First-principles data

Compound	Symmetry	Case	Functional	Remark	Result
MoS2	P63/mmc	2H polytype, in tension along [10-10], other stresses relaxed	HSE06 on r2SCAN+rVV10 geometries	the same calculation in r2SCAN+rVV10 missed its lab check	ideal tensile strength, estimated at r2SCAN+rVV10's peak strain 26.5 GPa
nickel germanide (NiGe)	#62	MnP-type, b < a < c, uniaxial tension along [001], all other stress components relaxed	DFT (r2SCAN)	this method missed its lab check	ideal tensile strength (first maximum of the true stress) 7.14 GPa; normalised ideal strength σ_id/E 0.053
NbN	Fm-3m	under a constant hydrostatic tension of 2 GPa, in tension along [111], other stresses relaxed, stress and strain counted from the hydrostatic state	DFT (r2SCAN)	not checked against measurements; in r2SCAN the structure is unstable, or nearly so, even before it's strained; another distortion may set in much earlier; earlier instabilities weren't tested	ideal tensile strength (first maximum of the true stress) 98.8 GPa; critical engineering strain ε_c at peak tensile stress 50 %
Mo	Im-3m	ordered alloy with Ge on 1 of 16 Mo sites, neutral Mo15Ge cell of symmetry Pm-3m, in tension along [100], other stresses relaxed	RPBE	not checked against measurements; earlier instabilities weren't tested	ideal tensile strength (first maximum of the true stress) 22.1 GPa; critical engineering strain ε_c at peak tensile stress 12.5 %; relative change in ideal tensile strength (ITS) compared with the undoped material -19.4 %